DFT results

- a single Al adatom at a close-packed step of fcc Co(100): r2SCAN+rVV10 (remark: this method missed its lab check on barriers) activation energy for adatom hopping along the foot of the step 0.349 eV, Ea for step descent by hopping (initial state at the upper step edge) 0.649 eV, energy barrier for an adatom at the upper step edge to descend by exchange with a step-edge atom 0.658 eV
- a single Mg adatom at an A step (with a square microfacet) of Hf(0001): r2SCAN+rVV10 (remark: this method missed its lab check on barriers; the slab's magnetism may be an artefact) activation energy for adatom hopping along the foot of the step 0.265 eV, Ea for step descent by hopping (initial state at the upper step edge) 0.702 eV, energy barrier for an adatom at the upper step edge to descend by exchange with a step-edge atom 1.262 eV
- single Cu adatom at an A step (with a square microfacet) of Ti(0001): DFT-PBEsol (remark: the same calculation in r2SCAN+rVV10 missed its lab check on barriers; the program warned about an electronic state) activation energy for adatom hopping along the foot of the step 0.311 eV
- a single W adatom at an A step (with a square microfacet) of Pd(111): r2SCAN+rVV10 (remark: this method missed its lab check on barriers; the adatom is metastable, as it's lower once it enters or rearranges the surface; the slab's magnetism may be an artefact) activation energy for adatom hopping along the foot of the step 1.008 eV